First-principles data

Ta4Nb3 [#166] | r2SCAN | formation energy: 0.0 eV per atom
LiAgTe [P-6m2] | PBEsol | formation energy: -0.3 eV per atom
Mg2GaBiO6 [#146] | RPA@r2SCAN | formation energy: -2.1 eV per atom
Sc2Ga3N5 [#44] | optB88-vdW (remark: doubtful: it includes the strain energy of another functional's geometry) | formation energy: -1.1 eV per atom